Calculations on the point defect $\mathrm{V_{S}}$ (q = 0) in a sheet of WS$_{2}$ (36-atom cell) with hybrid DFT (HSE06) yield a CBM depth below vacuum of 4.14 eV. With DFT (r2SCAN), we obtain for a neutral Sr vacancy in rock-salt SrSe (Fm-3m) (32-atom cell) (remark: doubtful: the moment doesn't fit the electron count, so bands are partly filled on this k-mesh) a total spin magnetic moment of the cell of 1.778 Bohr magnetons and a largest atomic spin magnetic moment of 0.169 Bohr magnetons. Calculations on a (010)-oriented surface of ordered Cd$_{0.5}$Zn$_{0.5}$Se (Cm) (10.3 Å film) with DFT (PBE) yield a CBM depth below vacuum of 4.04 eV. With DFT-LDA, we obtain for a neutral Mn vacancy in MnSiO4 (Cmmm) (36-atom cell, from the pure elements) (remark: doubtful: it includes the strain energy of another functional's geometry) a formation energy E$_{f}$ of 8.83 eV. Calculations on Mg3Sc (Imm2) with DFT-LDA (remark: doubtful: it includes the strain energy of another functional's geometry) yield an E$_{f}$ of 0.03 eV atom⁻¹. With r2SCAN+rVV10, we obtain for GeSb$_{2}$SeTe$_{3}$ (R3m) a m$_{h}$* (harmonic average over directions) of 0.090 mₑ. With DFT (PBEsol), we obtain for a neutral Si vacancy (site 6 of 9) in Ge5Si9 (P1) (28-atom cell, Ge-rich) (remark: doubtful: it includes the strain energy of another functional's geometry) a formation energy E$_{f}$ of 3.04 eV. Calculations on ordered Hf$_{0.5}$Zr$_{0.25}$Ti$_{0.25}$O$_{2}$ (I$\bar{4}$) with MACE-MPA-0 (machine-learned potential) yield a formation energy referenced to the I$\bar{4}$2m phases of Zr$_{3}$TiO$_{8}$ and Hf$_{3}$TiO$_{8}$ of 0.096 meV atom⁻¹. Calculations on a two-dimensional structure of Bi$_{2}$Te$_{3}$ (R$\bar{3}$m) (1 layer) with DFT-LDA yield a calculated smallest direct gap of 1.225 eV. Experiment gives bulk Bi2Te3 (R-3m) a smallest direct gap of 0.18 eV. Calculations on RuNiSi2 (P21) with DFT (r2SCAN) yield a unit-cell parameter a of 4.563 Å, a b-axis lattice constant of 4.613 Å, a lattice parameter c of 4.568 Å, a crystal density of 7.460 g/cm^3, a mean nearest-neighbour (NN) spacing of 2.364 Å and an angle between the a and c axes of the conventional cell of 90.08 °. Calculations on the point defect $\mathrm{Ge_{Sb}}$ (site 2 of 4) in In$_{2}$Ga$_{3}$AlSb$_{6}$ (Pmm2) (1 in 12) with DFT (PBEsol) yield a unit-cell parameter a of 4.384 Å, a b-axis lattice constant of 13.10 Å, a lattice parameter c of 6.274 Å, an average bond length at the dopant site (4 nearest neighbors) of 2.509 Å and a change in average atomic volume of -2.186 %. With PBE0@PBE, we obtain for a two-dimensional structure of SbBr$_{3}$ (R$\bar{3}$) (1 layer) an ionization potential (IP) of 7.82 eV.